transition-state theory on ωB97M-V//r2SCAN+rVV10 run on amorphous Si₃N₄ surface with 4.3 NH₂ nm⁻² and 4.3 NH nm⁻², MoO2Cl2 adsorbed on a full inhibitor layer of acetic acid (bound by AcOH + NH2* → C2H3O2* + NH3; 4.3 per nm²), less one molecule per cell,, 1.16 nm² cell (remark: not checked against measurements; one patch of a glass that a learned potential made; the slab has a lower form; with estimated vibrations) finished: Arrhenius parameter Ea of molecular desorption at 400 °C = 1.37 eV, log10 of the molecular desorption rate constant in s⁻¹ at 250 °C = 4.4, log10 of the molecular desorption rate constant in s⁻¹ at 400 °C = 7.4, log10 of the molecular desorption rate constant in s⁻¹ at 550 °C = 9.2
transition-state theory on r2SCAN+rVV10 run on a-SiO₂ with an OH site density of 4.1 sites/nm², HfCl4 adsorbed on a full inhibitor layer of HCOOH (bound by HCOOH + OH* → CHO2* + H2O; 4.1 per nm²), less one molecule per cell,, 1.45 nm² cell (remark: not checked against measurements; one patch of a glass that a learned potential made; the slab has a lower form; with estimated vibrations) finished: Arrhenius parameter Ea of molecular desorption at 250 °C = 1.19 eV, lg(A/s⁻¹) for desorption of the undissociated molecule, T = 250 °C = 17.8, log10 of the molecular desorption rate constant in s⁻¹ at 150 °C = 3.6, log10 of the molecular desorption rate constant in s⁻¹ at 250 °C = 6.3, log10 of the molecular desorption rate constant in s⁻¹ at 350 °C = 8.1